Simulation summary

bare monoclinic-phase HfO2 (-111) substrate, Cl atom (bonded to 2 Hf of the surface) of reacted SiMeCl3 (split into CH3Cl2Si (on Hf and O) and Cl (on Hf)), 0.76 nm⁻² coverage
functional: r2SCAN on r2SCAN+rVV10 geometries
remark: other products may be lower
Q_Bader of Cl (ground state): -0.72 e
QTAIM charge of Cl in the presence of the core hole, including the hole's charge: 0.01 e
increase in the adsorbate's Bader electron population with the core hole (an overestimate of the charge transfer): 0.23

beta-Si3N4 (10-10) (clean surface), Cl atom (bonded to Si, and to Si of the surface) of intact adsorbed SiMe3Cl, 0.76 nm⁻² coverage
functional: r2SCAN on r2SCAN+rVV10 geometries
remark: at best metastable, as a reacted form is lower
Q_Bader of Cl (ground state): -0.77 e
QTAIM charge of Cl in the presence of the core hole, including the hole's charge: -0.05 e
increase in the adsorbate's Bader electron population with the core hole (an overestimate of the charge transfer): 0.16